PBEsol on rescaled r2SCAN geometries predicts that a free-standing 0.9 nm thick (0001) film of Pd2Si (P-62m) (5 atomic layers, both faces Pd/Si-terminated and cut 1.75 Å above the next Pd/Si layer, 300 K, current along [11-20]) (remark: not checked against measurements) has a ballistic conductance per width (Fermi level shifted by -0.2 eV) of 4.08 G₀/nm.
r2SCAN+rVV10 gives the band of the antisymmetric deformation of CH3 bonded to N (mixed with the umbrella of CH3 bonded to N; the higher in wavenumber of 2 such; 2 modes per cell) at the reacting site after the step SiMe3* → SiMe2* + Me* (earlier: SiMe3(NMe2) dissociates at its bond to NMe2) on clean Ru(0001) surface (slab model with a cell area of 1.0 nm²) (remark: such values missed their lab check in r2SCAN+rVV10; the product may have lower forms) a harmonic wavenumber of the band's lowest mode of 1470 cm-1 and a harmonic wavenumber of the band's highest mode of 1490 cm-1.
r2SCAN meta-GGA gives C migration by the interstitial mechanism in Ti2AlN (P63/mmc) (at rest C takes a site of N and pushes that atom out) (remark: not checked against measurements; the lowest interstitial has a host atom off its site, which may take a high barrier to reach; in the undisturbed crystal it would dissolve less, bind to vacancies more strongly and perhaps move faster; reaching this path from the most stable site may cost more) a migration barrier for diffusion within the (001) plane (without zero-point energy) of 1.87 eV and a migration barrier for diffusion within the (001) plane (with zero-point energy) of 1.82 eV.
harmonic transition-state theory on rev-vdW-DF2 predicts that the reaction SiH2I2* → SiH2I* + I* on Si-terminated NbSi2(10-12) precovered with 16.3 F per nm² (1.53 nm² cell) (remark: this method missed its lab check on clean surfaces' barriers; the layer has a lower arrangement that the search missed; the surface itself rearranges; the layer rearranges into a higher form than its reference, and a lower one may exist; may include a further rebuilding of the surface; only an estimate, as no saddle converged) has a log10 of the reaction probability per collision from the gas (300 °C, if the layer doesn't block it) of -21.1.
HISS predicts that O vacancy with added F near the amorphous HfO2/amorphous SiO2 interface (at a depth of 5.5 Å in amorphous SiO2 from interface 1) (remark: one site in one model; a metastable level in HSE06; the same calculation in HSE06 missed its lab check) has a transition level above valence band of amorphous HfO2 (+1/0) of 5.19 eV and a transition level above valence band of amorphous HfO2 (0/-1) of 4.37 eV.
RPBE on r2SCAN geometries gives Fe_Os in Os (#194) (remark: not checked against measurements) a solution energy (against bulk Fe) of 0.27 eV.
LAK on r2SCAN geometries gives a Ga atom (bonded to 4 O; 3.56 Å from the defect) at an O vacancy holding two H (charge 0; as two H on metals; the missing O was bonded to 2 In and 2 Ga; nearest metals Ga at 1.6 Å, Ga at 1.9 Å, In at 2.9 Å, In at 3.4 Å and In at 3.5 Å) in amorphous In-Ga-Zn oxide (In:Ga:Zn = 3:2:1) (remark: such values missed their lab check; a learned potential made the glass; includes a lasting rearrangement of the glass) a quadrupole coupling C_Q of ⁷¹Ga of 14.1 MHz.
r2SCAN on HSE06 geometries gives interstitial Ti in zinc-blende GaAs (F-43m) (charge +2, spin 1, about C3v symmetry, nucleus: Ga with 4 As at 2.44 to 2.46 Å, 6.21 Å from the atom with the most spin, mean of 3 alike) (remark: the isotropic part lacks core polarization; in a test radical the isotropic part was over 25% off the all-electron value) an isotropic ⁶⁹Ga hyperfine coupling a of 4.43 MHz and an axial ⁶⁹Ga hyperfine coupling b (A∥ = a + 2b) of 0.14 MHz.